{"formula": "reaction W(CO)4(N2)(g) → W(CO)4(g) + N2(g)", "xc": "PBE0-D3(BJ)//ωB97X-D3(BJ)", "remark": "not checked against measurements", "bond dissociation energy at 0 K [eV]": 1.10}
{"formula": "Ag(111)-supported Au5 cluster", "case": "non-reacted adsorption configuration", "xc": "DFT-PBEsol", "remark": "the same calculation in r2SCAN+rVV10 missed its lab check; a larger cell may hold a lower, longer shape", "energy of the heaped or upright form less the flat-lying form [eV]": 0.36}
{"formula": "reaction of adsorbed cyclopentadienyl to give adsorbed CHCHCHCHCH on the (0001) surface of ruthenium", "xc": "r2SCAN+rVV10//rev-vdW-DF2", "remark": "not checked against measurements", "Δ_rE for separately adsorbed species [eV]": -0.25}
{"formula": "reactant complex of the gas-phase oxidative addition Ir(acac)(CO) + SiH2Cl2 → Ir(SiH2Cl)(acac)Cl(CO)", "case": "singlet; acac: acetylacetonate", "xc": "ωB97M-V//ωB97X-D3(BJ)", "remark": "not checked against measurements", "relative enthalpy ΔH at 298 K (isolated reactants taken as zero) [kJ mol⁻¹]": -106.2}
{"formula": "amorphous In-Ga oxide (In:Ga = 3:1)", "case": "O atom (bonded to 2 In and 1 Ga at 1.85 to 2.22 Å), defect-free, quenched sample 2", "xc": "DFT-r2SCAN", "remark": "such values missed their lab check; a learned potential made the glass", "¹⁷O quadrupole coupling C_Q (eQV_zz/h) [MHz]": -4.70, "quadrupolar asymmetry": 0.47}
{"formula": "Sn-doped polar orthorhombic (Pca2_1) HfO2 with Sn on 3.12% of the cation sites and uncompensated vacancies on 3.12% of the O sites", "case": "0 GPa, one Hf31SnO62 quasirandom supercell, spatially uniform +P to −P switching, tetragonal pathway", "xc": "DFT-PBEsol", "remark": "the same calculation in r2SCAN+rVV10 missed its lab check; real films switch at far lower fields", "intrinsic coercive field from max. dE/dP along the path, forward switching [MV/cm]": 13.7, "backward-switching intrinsic E_c, from the steepest gradient of the energy–polarization path [MV/cm]": 13.6}
{"formula": "amorphous In-Zn oxide (In:Zn = 1:1)", "case": "In atom (bonded to 6 O; 2.78 Å from the defect) at an O vacancy holding one H (charge +1; as H on metal; the missing O was bonded to 4 In; nearest metals In at 2.1 Å, In at 2.2 Å, In at 2.8 Å, Zn at 3.2 Å and In at 3.2 Å)", "xc": "DFT-r2SCAN", "remark": "not checked against measurements; a learned potential made the glass; includes a lasting rearrangement of the glass; without the cell's charged background, about 0.2 eV higher per unit of positive charge; with the core hole its sign may differ", "initial-state contribution to the In 1s binding energy shift from the average over In atoms in the defect-free film [eV]": 0.07, "In 1s BE shift (initial state only, same atom, defective minus pristine) [eV]": 0.11}
{"formula": "amorphous In-Ga oxide (In:Ga = 1:5)", "case": "O atom (bonded to 3 In at 2.06 to 2.09 Å), defect-free, quenched sample 1", "xc": "r2SCAN with semicore states", "remark": "such values missed their lab check; a learned potential made the glass", "¹⁷O quadrupole coupling C_Q (eQV_zz/h) [MHz]": 5.72}
{"formula": "unsupported 6-cation-layer (100) slab cleaved from ferroelectric o-Hf0.5Zr0.5O2 (Pca21)", "case": "polar along c, alternating Hf/Zr cation planes, lateral lattice relaxed (areas as cut), bare surfaces named after the polarization direction as cut", "xc": "LDA on r2SCAN+rVV10 geometries", "remark": "not checked against measurements", "parent bulk phase energy with the monoclinic (P21/c) bulk set to zero [meV per cation]": 43.3}
{"formula": "amorphous Ta2O5 with 4.7 OH/nm²", "case": "reaction O-[C5H13O2Si]* + HfCl4 → O-HfCl3* + [C5H13O2Si]Cl at a full inhibitor layer of trimethoxy(propyl)silane (bound by Si(nPr)(OMe)3 + H* → SiC5H13O2* + CH4O; 1.6 per nm²), less one molecule per cell,, 1.27 nm² of surface per supercell", "xc": "ωB97M-V//r2SCAN+rVV10", "remark": "not checked against measurements; one patch of a glass that a learned potential made; the slab has a lower form", "transition-state level, with the zero of energy at the separated reactants [eV]": 0.38, "energy barrier with respect to the adsorbed state [eV]": 2.32, "energy change of reaction from isolated reactants to adsorbed products [eV]": -1.16, "ΔE_rxn (separated reactants → separated products) [eV]": 0.05}
{"formula": "CO on Si(100)-(2×1) with each dimer atom capped by a single H", "case": "adsorbed as the whole molecule, 0.85 per square nanometre", "xc": "r2SCAN+rVV10", "remark": "not checked against measurements; at best metastable, as a reacted form is lower in r2SCAN+rVV10", "E_slab+ads − E_slab − E_ads,free [eV]": -0.15}
{"formula": "4H-silicon carbide", "case": "P at the Si position adjacent to an interstitial O atom, 4H polytype, charge 0, spin 1/2, on the hexagonal site of Si, about Cs symmetry, nucleus: P with 1 O at 1.59 Å and 3 C at 1.81 to 1.83 Å, part of the defect and with the most spin", "xc": "DD-PBE0 on HSE06 geometries", "remark": "this charge is never the stable one; the isotropic part lacks core polarization", "A_iso(³¹P) [MHz]": 457, "dipolar ³¹P hyperfine coupling T (A∥ = A_iso + 2T) [MHz]": 86.5}
{"formula": "surface step Ir(CH2CHCH2)* + O* → Ir(CH2CHCH)* + OH* on the (111) face of iridium", "xc": "rev-vdW-DF2", "length of the breaking C-H bond in the transition state [Å]": 1.37, "H-O separation at the saddle point for the nascent bond [Å]": 1.28, "abs(ν_imag) at the TS, rigid slab [cm⁻¹]": 1527, "Bader charge on the adsorbate in the transition state (net) [e]": -0.60, "zero-point vibrational energy correction to the forward reaction barrier [eV]": -0.16}
{"formula": "the aqueous cleavage of the Hf-O bond of Hf(OH)3-OY(OH)2(H2O) (a cluster model of doped or mixed HfO2) by OH⁻", "case": "3 further explicit waters, etchant at 1 mol/L, hydrolysis", "xc": "PBE0-D3(BJ)/SMD//B3LYP-D4", "remark": "this method missed its lab check; the metal has fewer neighbors than in many solids, so may react far more easily than its film; the metal may hold too few waters; ωB97M-V's barriers on metals are below measured ones; forms with a further bridge, which can be much lower, were left out", "Δ‡G at 25 °C (greatest increase from the reactants or any preceding local minimum) [kJ mol⁻¹]": 56.6, "base-10 logarithm of the per-bond Eyring rate in s⁻¹ at 25 °C and an etchant concentration of 1 mol L⁻¹": 2.9}
{"formula": "bare TiN(100) slab", "case": "reaction [C4H10N]* + MoO2Cl2 → Cl* + [C4H10N]MoO2Cl* at a full inhibitor layer of butylamine (bound by BuNH2 → C4H10N* + ½ H2; 5.6 per nm²), lateral cell area 1.78 nm², under 10 Pa of gas", "xc": "transition-state theory on rev-vdW-DF2//r2SCAN+rVV10", "remark": "not checked against measurements; from a constrained structure, not a true saddle; the top may be a constrained point on the way into the layer; with estimated vibrations", "Arrhenius activation energy for reaction from the adsorbed state (400 °C) [eV]": 0.65, "log10 of the rate constant from the adsorbed state in s⁻¹ at 400 °C": 7.3, "decadic logarithm of the reverse reaction rate constant, k in s⁻¹, at 400 °C": -10.4, "decadic logarithm of the reaction probability per incident molecule at 400 °C": -6.1}
{"formula": "adsorbate-free Co(0001)", "case": "surface Co atom (bonded to 9 Co, and to N of the adsorbate; 0.2 Å above the adsorbate-free surface's top heavy atom; one of 2 alike) beside intact adsorbed SiMe2(NMe2)2, θ = 1.19 nm⁻²", "xc": "r2SCAN ΔSCF on r2SCAN+rVV10 geometries", "remark": "its lab check passed, but had no case like this; its calibration, in a metal, may not carry over; about the mean of a spin-split line", "Co 2p3/2 core-level binding energy relative to E_F (calibrated against one experimental peak) [eV]": 778.29}